{"compound": "tetragonal F6Fe2Zn", "space_group": "P4_2/mnm, no. 136", "method": "r2SCAN+U", "shear modulus [GPa]": 35.4, "Young's modulus [GPa]": 96.3, "Poisson ratio": 0.36, "density [g/cm³]": 4.48, "hydrostatic bulk modulus [GPa]": 112, "universal anisotropy index": 1.9}
{"compound": "Co2O3", "space_group": "Pbcn", "experiment": "Co2O3 (phase not stated): density 5.18 g/cm³ (288 to 298 K)", "method": "r2SCAN+U", "shear modulus [GPa]": 182, "Young's modulus [GPa]": 448, "Poisson ratio": 0.23, "density [g/cm³]": 6.70, "hydrostatic bulk modulus [GPa]": 279, "universal anisotropy index": 0.14}
{"compound": "tetragonal Ca4Te5Y", "space_group": "I4/mmm, no. 139", "method": "r2SCAN+rVV10", "shear modulus [GPa]": 29.4, "Young's modulus [GPa]": 72.8, "Poisson ratio": 0.24, "density [g/cm³]": 4.74, "hydrostatic bulk modulus [GPa]": 46.6, "universal anisotropy index": 1.0}
{"compound": "monoclinic AgSe4Sn2Y", "space_group": "P2/m, no. 10", "method": "r2SCAN+rVV10", "shear modulus [GPa]": 26.1, "Young's modulus [GPa]": 68.7, "Poisson ratio": 0.32, "density [g/cm³]": 6.12, "hydrostatic bulk modulus [GPa]": 61.8, "universal anisotropy index": 1.3}
{"compound": "cubic Ca2Sn", "space_group": "Fm-3m, no. 225", "experiment": "Ca2Sn (Pnma): density 3.47 g/cm³ (single crystal, 273 K)", "method": "DFT (r2SCAN)", "shear modulus [GPa]": 23.2, "Young's modulus [GPa]": 56.5, "Poisson ratio": 0.22, "density [g/cm³]": 3.08, "hydrostatic bulk modulus [GPa]": 33.2, "universal anisotropy index": 0.11}
{"compound": "Y3RuB7", "space_group": "Cmcm", "method": "DFT (r2SCAN)", "shear modulus [GPa]": 151, "Young's modulus [GPa]": 353, "Poisson ratio": 0.17, "density [g/cm³]": 5.70, "hydrostatic bulk modulus [GPa]": 177, "universal anisotropy index": 0.04}
{"compound": "Sr3IrIn", "space_group": "Pmmn", "method": "DFT (r2SCAN)", "shear modulus [GPa]": 9.8, "Young's modulus [GPa]": 25.6, "Poisson ratio": 0.31, "density [g/cm³]": 5.30, "hydrostatic bulk modulus [GPa]": 20.8, "universal anisotropy index": 3.0}
{"compound": "cubic BaPPd", "space_group": "P2_13, no. 198", "method": "DFT (r2SCAN)", "shear modulus [GPa]": 26.3, "Young's modulus [GPa]": 70.3, "Poisson ratio": 0.34, "density [g/cm³]": 6.35, "hydrostatic bulk modulus [GPa]": 72.8, "universal anisotropy index": 0.69}
{"compound": "ScNiRhAl", "space_group": "F-43m", "method": "DFT (r2SCAN)", "shear modulus [GPa]": 30.9, "Young's modulus [GPa]": 87.0, "Poisson ratio": 0.41, "density [g/cm³]": 6.79, "hydrostatic bulk modulus [GPa]": 159, "universal anisotropy index": 16}
{"compound": "orthorhombic Al4CoY", "space_group": "Pmma, no. 51", "method": "DFT (r2SCAN)", "shear modulus [GPa]": 77.5, "Young's modulus [GPa]": 186, "Poisson ratio": 0.20, "density [g/cm³]": 4.20, "hydrostatic bulk modulus [GPa]": 104, "universal anisotropy index": 0.22}
{"compound": "monoclinic CuGe2Zr2", "space_group": "C2/m, no. 12", "method": "DFT (r2SCAN)", "shear modulus [GPa]": 80.9, "Young's modulus [GPa]": 204, "Poisson ratio": 0.26, "density [g/cm³]": 7.55, "hydrostatic bulk modulus [GPa]": 141, "universal anisotropy index": 0.30}
{"compound": "Pt5CuP", "space_group": "P4/mmm", "method": "DFT (r2SCAN)", "shear modulus [GPa]": 72.0, "Young's modulus [GPa]": 196, "Poisson ratio": 0.36, "density [g/cm³]": 17.1, "hydrostatic bulk modulus [GPa]": 235, "universal anisotropy index": 0.60}
{"compound": "tetragonal Au3Cd5", "space_group": "I4/mcm, no. 140", "method": "DFT (r2SCAN)", "shear modulus [GPa]": 25.8, "Young's modulus [GPa]": 70.5, "Poisson ratio": 0.37, "density [g/cm³]": 12.1, "hydrostatic bulk modulus [GPa]": 87.7, "universal anisotropy index": 2.0}
{"compound": "orthorhombic AlGeO5Y", "space_group": "Pbam, no. 55", "method": "DFT (r2SCAN)", "shear modulus [GPa]": 107, "Young's modulus [GPa]": 273, "Poisson ratio": 0.27, "density [g/cm³]": 5.27, "hydrostatic bulk modulus [GPa]": 196, "universal anisotropy index": 0.14}
{"compound": "rhombohedral BaCr2K2O8", "space_group": "R-3m, no. 166", "experiment": "density 3.63 g/cm³ (hexagonal, 298 K)", "method": "DFT (r2SCAN)", "shear modulus [GPa]": 20.2, "Young's modulus [GPa]": 52.5, "Poisson ratio": 0.30, "density [g/cm³]": 3.68, "hydrostatic bulk modulus [GPa]": 43.3, "universal anisotropy index": 0.21}
{"compound": "hexagonal CoGeSc", "space_group": "P-62m, no. 189", "method": "DFT (r2SCAN)", "shear modulus [GPa]": 74.7, "Young's modulus [GPa]": 185, "Poisson ratio": 0.24, "density [g/cm³]": 6.26, "hydrostatic bulk modulus [GPa]": 117, "universal anisotropy index": 0.60}
{"compound": "monoclinic ordered Mg0.5Zn0.5Ir", "space_group": "C2/m, no. 12", "method": "DFT (r2SCAN)", "shear modulus [GPa]": 81.1, "Young's modulus [GPa]": 212, "Poisson ratio": 0.31, "density [g/cm³]": 13.6, "hydrostatic bulk modulus [GPa]": 183, "universal anisotropy index": 1.6}
{"compound": "orthorhombic C2Hf3N", "space_group": "Immm, no. 71", "method": "DFT (r2SCAN)", "shear modulus [GPa]": 207, "Young's modulus [GPa]": 490, "Poisson ratio": 0.18, "density [g/cm³]": 13, "hydrostatic bulk modulus [GPa]": 259, "universal anisotropy index": 0.01}
{"compound": "monoclinic Cu2SiSr2", "space_group": "C2/c, no. 15", "method": "DFT (r2SCAN)", "shear modulus [GPa]": 22.9, "Young's modulus [GPa]": 58.5, "Poisson ratio": 0.28, "density [g/cm³]": 4.82, "hydrostatic bulk modulus [GPa]": 42.2, "universal anisotropy index": 0.98}
{"compound": "Y6CoTe2", "space_group": "Amm2", "method": "r2SCAN+rVV10", "shear modulus [GPa]": 35.1, "Young's modulus [GPa]": 87.9, "Poisson ratio": 0.25, "density [g/cm³]": 5.89, "hydrostatic bulk modulus [GPa]": 59.3, "universal anisotropy index": 0.60}
{"compound": "tetragonal B2Co5Sc2Sn", "space_group": "P4/mbm, no. 127", "method": "DFT (r2SCAN)", "shear modulus [GPa]": 108, "Young's modulus [GPa]": 269, "Poisson ratio": 0.25, "density [g/cm³]": 7.40, "hydrostatic bulk modulus [GPa]": 177, "universal anisotropy index": 0.07}
{"compound": "tetragonal CuIn4Pd", "space_group": "I422, no. 97", "method": "DFT (r2SCAN)", "shear modulus [GPa]": 23.0, "Young's modulus [GPa]": 63.1, "Poisson ratio": 0.37, "density [g/cm³]": 8.75, "hydrostatic bulk modulus [GPa]": 83.5, "universal anisotropy index": 0.47}
{"compound": "TiIrCuZn", "space_group": "I-4m2", "method": "DFT (r2SCAN)", "shear modulus [GPa]": 59.0, "Young's modulus [GPa]": 161, "Poisson ratio": 0.36, "density [g/cm³]": 11.2, "hydrostatic bulk modulus [GPa]": 189, "universal anisotropy index": 2.1}
{"compound": "monoclinic Pd4ScSn", "space_group": "C2/m, no. 12", "method": "DFT (r2SCAN)", "shear modulus [GPa]": 23.9, "Young's modulus [GPa]": 67.8, "Poisson ratio": 0.42, "density [g/cm³]": 9.88, "hydrostatic bulk modulus [GPa]": 133, "universal anisotropy index": 32}
{"compound": "orthorhombic AsRuSb", "space_group": "Pmn2_1, no. 31", "experiment": "AsRuSb (loellingite, Pnnm): density 8.45 g/cm³ (298 K)", "method": "DFT (r2SCAN)", "shear modulus [GPa]": 99.9, "Young's modulus [GPa]": 243, "Poisson ratio": 0.21, "density [g/cm³]": 8.61, "hydrostatic bulk modulus [GPa]": 140, "universal anisotropy index": 0.49}
{"compound": "orthorhombic Al2In3La3", "space_group": "Cmcm, no. 63", "method": "DFT (r2SCAN)", "shear modulus [GPa]": 36.2, "Young's modulus [GPa]": 90.1, "Poisson ratio": 0.25, "density [g/cm³]": 6.09, "hydrostatic bulk modulus [GPa]": 58.9, "universal anisotropy index": 0.48}
{"compound": "monoclinic AuFe2Pd2", "space_group": "C2/m, no. 12", "method": "DFT (r2SCAN)", "shear modulus [GPa]": 47.7, "Young's modulus [GPa]": 131, "Poisson ratio": 0.37, "density [g/cm³]": 11.9, "hydrostatic bulk modulus [GPa]": 169, "universal anisotropy index": 4.2}
{"compound": "tetragonal BiCa2", "space_group": "I4/mmm, no. 139", "method": "r2SCAN+rVV10", "shear modulus [GPa]": 27.6, "Young's modulus [GPa]": 65.7, "Poisson ratio": 0.19, "density [g/cm³]": 4.91, "hydrostatic bulk modulus [GPa]": 35.1, "universal anisotropy index": 0.13}
{"compound": "Cu7Ag", "space_group": "P4/mmm", "method": "DFT (r2SCAN)", "shear modulus [GPa]": 47.7, "Young's modulus [GPa]": 130, "Poisson ratio": 0.36, "density [g/cm³]": 9.39, "hydrostatic bulk modulus [GPa]": 151, "universal anisotropy index": 2.4}
{"compound": "orthorhombic Co6Fe5Zn", "space_group": "Immm, no. 71", "method": "DFT (r2SCAN)", "shear modulus [GPa]": 116, "Young's modulus [GPa]": 293, "Poisson ratio": 0.26, "density [g/cm³]": 8.49, "hydrostatic bulk modulus [GPa]": 208, "universal anisotropy index": 0.60}
{"compound": "monoclinic AgO8S2Ti", "space_group": "C2/m, no. 12", "method": "r2SCAN+U", "shear modulus [GPa]": 19.8, "Young's modulus [GPa]": 51.6, "Poisson ratio": 0.30, "density [g/cm³]": 3.66, "hydrostatic bulk modulus [GPa]": 28.4, "universal anisotropy index": 4.1}
{"compound": "monoclinic BaMn2O14Si4Sr2", "space_group": "C2, no. 5", "method": "r2SCAN+U", "shear modulus [GPa]": 46.0, "Young's modulus [GPa]": 121, "Poisson ratio": 0.31, "density [g/cm³]": 4.28, "hydrostatic bulk modulus [GPa]": 106, "universal anisotropy index": 1.5}